DFT results

Sr3Lu2Fe2Nb2As2N6S (space group I4/mmm) was studied in r²SCAN, where its largest atomic magnetic moment equals 2.82 Bohr magnetons, its saturation magnetization equals 0.00 T, its spin polarization ratio at the Fermi energy (absolute value) equals 0.00 % and its energy of the lowest non-ferromagnetic order relative to the ferromagnetic state equals -339 meV per magnetic atom.